{"formula": "CaAuZn2Si", "sg": "I4mm, #107", "case": "[100] axis strained uniaxially by -3.6%", "xc": "hybrid DFT (HSE06)", "calculated bandgap energy [eV]": 0.00}
{"formula": "CsTaO3", "sg": "Pm-3m", "xc": "DFT (r2SCAN)", "volume [Å³/atom]": 13.9}
{"formula": "AlAsO4", "sg": "P2/c, #13", "xc": "DFT (r2SCAN)", "lowest optical phonon frequency at Γ (imaginary shown as negative) [cm^-1]": 232.2, "average high-frequency dielectric constant": 3.709, "mean long-wavelength refractive index": 1.926, "experiment": "AlAsO4 (trigonal, P3121): refractive index = 1.596 (at 589.6 nm)"}
{"formula": "NbGa3", "sg": "I4/mmm", "case": "-0.8% uniaxial strain along [001]", "xc": "PBEsol+DMFT", "highest long-lived on-site d-electron moment in the paramagnetic (PM) phase [μB]": 0.065, "instantaneous d-shell moment (maximum over sites) [μB]": 1.712, "m*/m_band": 1.084}